{"compound": "hydroxylated (001) surface of monoclinic ZrO2 with 7.5 bridging OH groups per nm²", "system": "C atom (in C7H11HfN; bonded to 3 H and N; one of 2 alike) of the adsorbed product of the step O-H* + O-Hf(C5H5)(NMe2)2* → (O)2Hf(C5H5)(NMe2)* + HNMe2 (earlier: HfCp(NMe2)3 binds at O-H and loses NMe2 as HNMe2), adsorbate coverage of 0.93 per nm²", "method": "PBEsol ΔSCF on r2SCAN+rVV10 geometries", "remark": "its lab check passed, but had no case like this; the product may have lower forms", "core-level C 1s binding energy (from the vacuum level of the adsorbate-free surface, calibrated to one measured line) [eV]": 290.25}
{"compound": "MoO2Br2 adsorbed on the Mo(321) surface precovered with 12.6 × 10^14 NH/cm²", "system": "lateral cell area: 1.11 nm²", "method": "RPBE//rev-vdW-DF2", "remark": "the same calculation in rev-vdW-DF2 missed its lab check on clean surfaces; it may split as it lands; a ligand has nearly left the adsorbed molecule", "adsorption energy (negative if bound) [eV]": -1.91}
{"compound": "HfO2(-111) (monoclinic, clean surface)", "system": "surface O atom (bonded to 2 Hf, and to Si of the adsorbate; 0.1 Å above the adsorbate-free surface's top heavy atom) beside reacted SiI4 (split into I3Si (on Hf and O) and I (on Hf)), adsorbate coverage of 0.76 per nm²", "method": "HSE06 ΔSCF on r2SCAN+rVV10 geometries", "remark": "its lab check passed, but had no case like this; other products may be lower", "core-level O 1s binding energy (from the vacuum level of the adsorbate-free surface, calibrated to one measured line) [eV]": 536.77, "core-level O 1s binding-energy shift (relative to the substrate's own line) [eV]": 1.29}
{"compound": "(0001)-oriented GaN with +3.0% in-plane lattice strain and an otherwise H-covered surface", "system": "reaction NH3(g) + CH3* → NH2* + CH4(g) (exchange with a surface group; the molecule's H atom bonds to the surface group's C atom, and the rest of the molecule stays on the surface) at a surface Ga atom, θ(H) = 3/4, H adsorbed on a neighbouring Ga atom, in-plane cell area 1.11 nm²", "method": "transition-state theory on ωB97M-V//r2SCAN+rVV10", "remark": "not checked against measurements", "log10 of the rate of crossing the barrier in s⁻¹ (from the gas at 1 Torr, per free site, 700 °C)": 3.4, "log10 of the rate of crossing the barrier in s⁻¹ (from the gas at 1 Torr, per free site, 900 °C)": 3.2, "log10 of the rate of crossing the barrier in s⁻¹ (from the gas at 1 Torr, per free site, 1100 °C)": 3.1, "log10 of the rate constant of crossing the barrier in s⁻¹ (from the adsorbed state, 700 °C)": 4.9, "log10 of the rate constant of crossing the barrier in s⁻¹ (from the adsorbed state, 900 °C)": 6.3, "log10 of the rate constant of crossing the barrier in s⁻¹ (from the adsorbed state, 1100 °C)": 7.3}
{"compound": "fluorite CaF2", "system": "selenium dopant on a fluorine site", "method": "r2SCAN with HSE06 band edges", "remark": "an unsure finite-size correction; a charge may not be stable; the host's gap may be too narrow; this method missed its lab check", "transition level above valence band (+3/+2) [eV]": 2.84, "transition level below conduction band (+3/+2) [eV]": 6.60}
{"compound": "Ru", "space_group": "P63/mmc", "system": "K on Ru's site", "method": "optB86b-vdW on r2SCAN geometries", "remark": "not checked against measurements", "solution energy (against bulk K) [eV]": 6.31}
{"compound": "Ta2N", "space_group": "P-31m", "system": "V migration by the vacancy mechanism, on Ta's site, paired with a vacancy of Ta", "method": "optB86b-vdW on r2SCAN geometries", "remark": "not checked against measurements", "solute-vacancy binding energy (positive if they attract) [eV]": 0.17}
{"compound": "4H-SiC", "system": "defect pair of a silicon vacancy defect and a fluorine interstitial defect, 4H polytype, charge -2, Cs symmetry, local vibrational mode: the only one, mainly a stretch of C-F", "method": "DFT (r2SCAN)", "remark": "may lie within the host's longitudinal optical band", "share of the mode's kinetic energy (on a C 1.43 Å from the defect's F)": 0.60, "share of the mode's kinetic energy (on the defect's F)": 0.31, "angle of the motion from the c axis (for the defect's F) [degrees]": 4}
{"compound": "an extra Ir atom in amorphous MgSiO3", "system": "charge -1, Fermi level at mid-gap, mean over cells' lowest sites", "method": "DFT (r2SCAN)", "remark": "not checked against measurements; a learned potential made the glass", "solution energy (against bulk Ir) [eV]": 4.41, "solution energy (against a free Ir atom) [eV]": -2.69}
{"compound": "amorphous 1:4:1 indium-gallium-zinc oxide", "system": "O atom (bonded to 3 Ga; 1.62 Å from the defect) at interstitial H (charge -1; as a hydroxyl; nearest metals Zn at 2.4 Å, Ga at 2.4 Å, Ga at 2.4 Å, Ga at 2.5 Å and Ga at 2.7 Å)", "method": "LAK on r2SCAN geometries", "remark": "such values missed their lab check; a learned potential made the glass; metals trap two of the electrons, and in HSE06 such forms are almost never as stable as charge +1; includes a lasting rearrangement of the glass", "quadrupole coupling C_Q of ¹⁷O [MHz]": 4.92}
{"compound": "gaseous Rh(NH2)(OAc)2", "system": "name: bis(acetato)(amido)rhodium", "method": "G0W0@ωB97X-D3(BJ)//ωB97X-D3(BJ)", "remark": "not checked against measurements", "binding energy of occupied level 7 (counted from the highest, with levels of like energy grouped) [eV]": 12.3, "binding energy of occupied level 8 (counted from the highest, with levels of like energy grouped) [eV]": 13.9, "binding energy of occupied level 9 (counted from the highest, with levels of like energy grouped) [eV]": 14.5, "binding energy of occupied level 10 (counted from the highest, with levels of like energy grouped) [eV]": 14.8, "binding energy of occupied level 11 (counted from the highest, with levels of like energy grouped) [eV]": 15.8, "binding energy of occupied level 12 (counted from the highest, with levels of like energy grouped) [eV]": 16.0}
{"compound": "(110) face of GaSb with no preadsorbed species", "system": "etch step *SbH2 + *SbH → *Sb + SbH3(g) (SbH3 forming from SbH2 and a neighbouring SbH; once the site has reacted with 3 HCl), 1.58 nm² slab model", "method": "HSE06-D3(BJ)//r2SCAN+rVV10", "remark": "not checked against measurements; a better way to the gas may need less; a higher saddle may lie on the way; includes a rearrangement after desorption; other bonds change too; the initial surface may have a lower form; the path doesn't form the gaseous product", "overall barrier (largest rise from any state to a later one, desorption included) [eV]": 2.22}
{"compound": "cubic Y2O3", "system": "defect pair of an aluminum dopant on an yttrium site and a germanium dopant on an yttrium site, charge +1, on the Y site with 6 O at 2.28 Å and the Y site with 6 O at 2.25 to 2.33 Å, atom: Ge with 4 O at 1.78 to 1.83 Å, part of the defect", "method": "DFT (r2SCAN)", "Bader charge of Ge (ground state) [e]": 2.39}
{"compound": "gas-phase ligand transfer Pt(CH3)2(1,5-cod) + AlI3 → Pt(CH3)(1,5-cod)I + Al(CH3)I2", "system": "cod: 1,5-cyclooctadiene", "method": "PW6B95-D3(BJ)//ωB97X-D3(BJ)", "remark": "not checked against measurements", "reaction enthalpy at 298 K [kJ/mol]": -25.3}
{"compound": "β-Ga2O3", "system": "defect pair of a carbon dopant on an oxygen site and an iron dopant on a gallium site, lowest-energy structure taken separately for each charge", "method": "hybrid DFT (HSE06)", "remark": "the pair may not be bound; the supercell may bias an open shell's anisotropy; not checked against measurements", "transition level above the valence band top at a hydrostatic volume change of -1.5% (+1/0) [eV]": 2.704, "transition level above the valence band top at a hydrostatic volume change of +1.5% (+1/0) [eV]": 2.670, "transition level above the valence band top at -2% biaxial strain in the (001) plane (+1/0) [eV]": 2.742, "transition level above the valence band top at +2% biaxial strain in the (001) plane (+1/0) [eV]": 2.568, "transition level above the valence band top at -1% strain under uniaxial stress along [100] (+1/0) [eV]": 2.701, "transition level above the valence band top at +1% strain under uniaxial stress along [100] (+1/0) [eV]": 2.671}
{"compound": "Fe cluster of 3 atoms on the Si(111) surface, each top Si site bearing a single CH3", "system": "most stable three-dimensional or standing geometry", "method": "r2SCAN+rVV10", "remark": "may include a change of the surface itself; an atom lies within the surface; the lowest form lies wholly beneath the top layer; its magnetic state differs between methods", "shortest Fe-Fe distance within the cluster [Å]": 2.54, "shortest distance to a surface H atom [Å]": 1.95, "net Bader charge on the cluster [e]": 0.15, "net Hirshfeld spin moment on the cluster [μB]": 5.8, "adhesion energy against the free cluster frozen in this shape (positive if bound) [eV]": 5.44}
{"compound": "NiSi", "space_group": "Pnma", "system": "interstitial O, most stable site, O taken from O2 gas", "method": "RPBE on rescaled r2SCAN geometries", "remark": "not checked against measurements", "solution energy (without zero-point energy) [eV]": 0.35, "solution energy (with zero-point energy from r2SCAN) [eV]": 0.38}
{"compound": "elementary step Al(CH3)2Cl* → Al(CH3)Cl* + CH3* on Al3Sc(111) (Al/Sc termination) precovered with 8.6 CH3 per nm²", "system": "lateral cell area: 1.16 nm²", "method": "rev-vdW-DF2", "Al-C distance in the transition state (breaking bond) [Å]": 2.30, "magnitude of the transition state's imaginary frequency (rigid slab) [cm-1]": 258, "net Bader charge on the adsorbate in the transition state [e]": -0.70, "zero-point correction to the forward barrier [eV]": -0.01}
{"compound": "dissociation of adsorbed SiH3Cl into SiH3* and Cl* on Si-terminated MoSi2(112) (tetragonal phase) bearing 1.8 C6H6 per nm²", "system": "lateral cell area: 1.65 nm²", "method": "RPBE//rev-vdW-DF2", "remark": "not checked against measurements; an adsorbed state may be short-lived", "reaction energy (each species adsorbed separately) [eV]": -0.78}
{"compound": "Hf1 O4 Zr1", "space_group": "Pc, no. 7", "system": "chromium dopant on a hafnium site, polar orthorhombic phase, Hf and Zr in alternate (001) planes, charge 0, spin 1, about C1 symmetry, nucleus: Hf with 7 O at 2.03 to 2.40 Å, 3.48 Å from the atom with the most spin", "method": "hybrid DFT (HSE06)", "remark": "hardly checked against measurements for such a metal; the isotropic part lacks core polarization", "isotropic ¹⁷⁷Hf hyperfine coupling a [MHz]": 1.56, "axial ¹⁷⁷Hf hyperfine coupling b (A∥ = a + 2b) [MHz]": 0.15}
{"compound": "amorphous 2:1:3 indium-gallium-zinc oxide", "system": "Zn atom (bonded to 4 O; 3.59 Å from the defect) at an O vacancy (charge +2; the missing O was bonded to 2 Ga and 2 Zn; nearest metals Ga at 1.9 Å, Zn at 2.4 Å, Ga at 2.4 Å, Zn at 2.5 Å and Zn at 3.6 Å)", "method": "DFT (r2SCAN)", "remark": "not checked against measurements; a learned potential made the glass; includes a lasting rearrangement of the glass; without the cell's charged background, about 0.2 eV higher per unit of positive charge; with the core hole its sign may differ", "initial-state Zn 1s binding-energy shift (relative to its element's mean in the defect-free film) [eV]": -0.23, "initial-state Zn 1s binding-energy shift (relative to the same atom without the defect) [eV]": -0.11}
{"compound": "amorphous In-Zn-O with In:Zn = 2:1", "system": "In atom (with a share of the trapped electrons; neighbours O at 2.11, 2.13 and 2.25 Å; nearest metal In at 2.80 Å; 1.73 Å from the defect) at an O vacancy (charge 0; the missing O was bonded to 3 In; nearest metals In at 1.7 Å, In at 2.3 Å, In at 2.5 Å, In at 3.0 Å and In at 3.2 Å)", "method": "r2SCAN ΔSCF", "remark": "not checked against measurements; a learned potential made the glass; the structure isn't a minimum in HSE06", "core-level In 3d binding-energy shift (relative to its element's mean in the defect-free film) [eV]": -0.01}
{"compound": "surface reaction CH3OH* → CH3* + OH* on Rh(111) precovered with 1.9 (EtCp)/nm²", "system": "lateral cell area: 1.57 nm²", "method": "harmonic transition-state theory on rev-vdW-DF2", "remark": "this method missed its lab check on clean surfaces' barriers", "log10 of the forward rate constant in s⁻¹ (200 °C)": -9.1, "log10 of the forward rate constant in s⁻¹ (300 °C)": -5.4, "log10 of the forward rate constant in s⁻¹ (400 °C)": -2.7, "log10 of the backward rate constant in s⁻¹ (300 °C, per site at unit coverages)": -6.2, "log10 of the reaction probability per collision from the gas (300 °C, if the layer doesn't block it)": -15.8}
{"compound": "aqueous conversion of [Ru(C2H4NO2)(OH)3(H2O)] (octahedral, triplet, ligand bound by 1 amine N and 1 carboxyl O) to [Ru(C2H4NO2)(OH)3(H2O)2] (octahedral, singlet, ligand bound by 1 amine N)", "system": "balanced by liquid water; ligand, in any protonation state: glycinate", "method": "ωB97M-V/SMD//B3LYP-D4 with no outer waters", "remark": "not checked against measurements", "standard Gibbs energy change at 25 °C [kJ/mol]": 46.7}